Computed values

spinel Ni2GeO4, temperature: 300 by Boltzmann equation in PET-OMat, on a structure that the potential relaxed and DFT didn't → mean relative phonon linewidth at 300 K (BTE, machine-learning potential) 1.04 %, coherence (tunnelling) conductivity normalised to total κ_L at 300 K (BTE, MLIP force constants) 1.68 %, fractional four-phonon scattering rate Γ_4/Γ_tot of heat-carrying phonons at 300 K from the Boltzmann transport equation (BTE) using an ML interatomic potential 3.8 %, Λ_50 at 300 K (phonon BTE, MLIP) 121.1 nm
LaCu7O12 (Im-3), temperature: 300 by Boltzmann equation in PET-OMat, on a structure that the potential relaxed and DFT didn't → mean relative phonon linewidth at 300 K (BTE, machine-learning potential) 1.75 %, coherence (tunnelling) conductivity normalised to total κ_L at 300 K (BTE, MLIP force constants) 7.88 %, fractional four-phonon scattering rate Γ_4/Γ_tot of heat-carrying phonons at 300 K from the Boltzmann transport equation (BTE) using an ML interatomic potential 3.8 %, Λ_50 at 300 K (phonon BTE, MLIP) 40.0 nm
Mn3(AsO4)2 (I-4), temperature: 300 by Boltzmann equation in PET-OMat, on a structure that the potential relaxed and DFT didn't → mean relative phonon linewidth at 300 K (BTE, machine-learning potential) 3.50 %, coherence (tunnelling) conductivity normalised to total κ_L at 300 K (BTE, MLIP force constants) 37.25 %, fractional four-phonon scattering rate Γ_4/Γ_tot of heat-carrying phonons at 300 K from the Boltzmann transport equation (BTE) using an ML interatomic potential 10.3 %, Λ_50 at 300 K (phonon BTE, MLIP) 15.8 nm
LiYTe2 (R-3m), temperature: 300 by Boltzmann equation in PET-MAD, on a structure that the potential relaxed and DFT didn't → mean relative phonon linewidth at 300 K (BTE, machine-learning potential) 16.22 %
FeTiO3 (P-1), temperature: 300, grain: 50 by Boltzmann equation in PET-OMat, on a structure that the potential relaxed and DFT didn't → mean relative phonon linewidth at 300 K (BTE, machine-learning potential) 3.83 %, coherence (tunnelling) conductivity normalised to total κ_L at 300 K (BTE, MLIP force constants) 12.19 %, fractional four-phonon scattering rate Γ_4/Γ_tot of heat-carrying phonons at 300 K from the Boltzmann transport equation (BTE) using an ML interatomic potential 6.4 %, Λ_50 at 300 K (phonon BTE, MLIP) 17.6 nm
ZnIn2SnSb4 (I-42m), temperature: 300, grain: 20 by Boltzmann equation in PET-MAD, on a structure that the potential relaxed and DFT didn't → mean relative phonon linewidth at 300 K (BTE, machine-learning potential) 0.87 %, coherence (tunnelling) conductivity normalised to total κ_L at 300 K (BTE, MLIP force constants) 0.85 %, fractional four-phonon scattering rate Γ_4/Γ_tot of heat-carrying phonons at 300 K from the Boltzmann transport equation (BTE) using an ML interatomic potential 14.9 %, Λ_50 at 300 K (phonon BTE, MLIP) 200.2 nm
IrVO5 (Pnma), temperature: 300 by Boltzmann equation in PET-OMat, on a structure that the potential relaxed and DFT didn't → mean relative phonon linewidth at 300 K (BTE, machine-learning potential) 2.06 %, coherence (tunnelling) conductivity normalised to total κ_L at 300 K (BTE, MLIP force constants) 5.51 %, fractional four-phonon scattering rate Γ_4/Γ_tot of heat-carrying phonons at 300 K from the Boltzmann transport equation (BTE) using an ML interatomic potential 9.5 %, Λ_50 at 300 K (phonon BTE, MLIP) 29.2 nm
Tl2GeSe3 (P-1), temperature: 300 by Boltzmann equation in PET-MAD, on a structure that the potential relaxed and DFT didn't → mean relative phonon linewidth at 300 K (BTE, machine-learning potential) 11.75 %